Formula, Symmetry, Method, Average volume per atom [Å^3/atom]
PdMgCa, Pnma, DFT-r2SCAN, 22.4
V4Zn2O9, C2/c, r2SCAN+U, 10.3
V3Zr3C, Fd-3m, DFT-r2SCAN, 16.6
Ag2ZnSiSe4, I-4, DFT-r2SCAN, 24.1